* Ir(111), with a quarter layer of O in fcc hollows (2×2), surface Ir atom (bonded to 9 Ir, and to N of the adsorbate; 1.1 Å below the adsorbate-free surface's top heavy atom) beside intact adsorbed HNEtMe, coverage 0.98 per nm²: RPBE ΔSCF on r²SCAN+rVV10 geometries (remark: its lab check passed, but had no case like this) Ir 4f7/2 BE (vs. E$_F$, one-point calibration to experiment) 60.48 eV, iridium 4f7/2 core-electron binding energy shift (ΔCEBE) from the same level in the substrate -0.33 eV
* adsorbate-free Ge(100) with buckled Ge-Ge dimers in a p(2×2) arrangement, F atom (bonded to Ge of the surface; one of 2 alike) of the adsorbed product of the step WF5* → WF4* + F* (earlier: WF6 dissociates at its bond to F), coverage 0.78 per nm²: r²SCAN on r²SCAN+rVV10 geometries (remark: the product may have lower forms) F Bader charge (ground state) -0.71 e, initial-state F 1s CLS range over like atoms (max − min) 0.15 eV
* monoclinic hafnia, (N$_{i}$ + Ti$_{Hf}$) complex, net spin 0 μB at charge +3 and 1 μB at charge +2, in a metastable form at charge +2: HISS (remark: it has rearranged away from the named sites; the host also self-traps holes; such barriers missed their lab check, and real ones can be far lower) classical hole-capture energy barrier from the crossing of the configuration-coordinate curves, initial charge +2 1.26 eV, Marcus barrier height for hole trapping at the defect with charge +2 1.05 eV
* α-cristobalite SiO$_2$(101) surface with 4.9 single silanol groups per nm², I atom (bonded to Al; accepting an H bond from O; one of 3 alike) of intact adsorbed AlI3, coverage 0.61 per nm²: HSE06 ΔSCF on r²SCAN+rVV10 geometries (remark: its lab check passed, but had no case like this) I 3d5/2 BE (vs. E$_{vac}$ of the adsorbate-free surface, one-point calibration to experiment) 625.65 eV
* AlInP$_2$ (P-4m2), Pb$_{In}$, with the pure elements as reservoirs: r²SCAN with HSE06 band edges (remark: not checked against measurements) energy of defect formation with the Fermi level at the gap centre 1.58 eV, lowest-formation-energy charge state at midgap 1 e
* Ge-doped InGaZnO$_4$ (R3m, 4% of In sites, 4.9×10²⁰ cm⁻³), crystal with Ga and Zn in separate layers, periodic array of neutral dopants, at the undoped r2SCAN lattice, no spin-orbit coupling: DFT (r2SCAN) (remark: the same calculation in HSE06 missed its lab check) E$_F$ − E$_{VBM}$ 2.467 eV, upward shift of the absorption onset energy 0.725 eV, conduction-electron optical mass m$_{opt}$ 0.357 m0, Drude plasma frequency 1.38 eV
* a-GaZnO (Ga:Zn = 2:1), Ga atom (bonded to 4 O at 1.82 to 1.90 Å), defect-free, quenched sample 6: LAK on r²SCAN geometries (remark: such values missed their lab check; a learned potential made the glass) ⁷¹Ga quadrupolar coupling constant C_Q -15.9 MHz
* rupture of the silicon-silicon bond of SiH$_2$-SiH$_2$ by the aqueous HF$_2$⁻ anion in the SiH$_2$(SiH$_2$)$_5$ ring used to model amorphous silicon, 3 further explicit waters, etchant at 1 mol/L, associative path: ωB97M-V/SMD//B3LYP-D4 (remark: this method missed its lab check) in vacuo electronic energy contribution to the free energy of activation at 25 °C -19.8 kJ/mol, continuum solvation term of the activation Gibbs energy ΔG‡ at 25 °C 70.3 kJ/mol, zero-point vibrational energy (ZPVE) contribution to the Gibbs energy of activation at 25 °C -2.4 kJ/mol, thermal enthalpy term in the activation free energy at 25 °C 0.3 kJ/mol, activation entropy term −TΔS‡ at 25 °C 53.4 kJ/mol
* CdTe:Cl (F-43m, N_Cl = 4.5×10²⁰ cm⁻³, 3.12% of Te sites), periodic array of neutral dopants, at the undoped r2SCAN+rVV10 lattice, no spin-orbit coupling: LAK on r²SCAN geometries (remark: the same calculation in HSE06 missed its lab check) computed shift in bandgap energy from the undoped to the doped crystal (host-like band edges) -0.100 eV
* short-circuited LaNiO$_3$/PbZr$_{0.5}$Ti$_{0.5}$O$_3$/LaNiO$_3$ (001) capacitor with a tetragonal P4mm film and LaO-terminated electrodes, 17 cation planes thick, ending in (Zr,Ti)O2, ordered alloy, cubic perovskite LaNiO3 strained to fit the film, abrupt single-domain model, planes counted from the interface that the polarization points away from: r²SCAN+rVV10 (remark: not checked against measurements; the electrode is strained by up to 5.1%) layer-averaged cation Bader charge (cation layer 13) 2.47 e, layer-averaged cation Bader charge (cation layer 14) 1.41 e, layer-averaged cation Bader charge (cation layer 15) 2.47 e, layer-averaged cation Bader charge (cation layer 16) 1.40 e, layer-averaged cation Bader charge (cation layer 17) 2.44 e
* Rh(hfac)(CO)2 adsorbed on Rh(211) precovered with 5.6 NH per nm², 1.78 nm² cell, hfac: hexafluoroacetylacetonate: RPBE//rev-vdW-DF2 (remark: the same calculation in rev-vdW-DF2 missed its lab check on clean surfaces) E$_{ad}$ (negative = bound) 0.41 eV
* aqueous cleavage of the Si-C bond of Si(OH)F2-CH2SiH3 (a cluster model of SiC or SiCO) by F⁻ with NH4⁺, 3 further explicit waters, etchant at 1 mol/L, its parts already together, associative path: ωB97M-V/SMD//B3LYP-D4 (remark: this method missed its lab check; the change with temperature is unreliable; B3LYP-D4 and ωB97M-V disagree, so the saddle may be misplaced) Gibbs free energy barrier at 80 °C (largest rise from the reactants or any preceding minimum) 147.2 kJ/mol, log₁₀(k$_{TST}$/s⁻¹) per bond (80 °C, [preassociated etchant] = 1 M) -8.9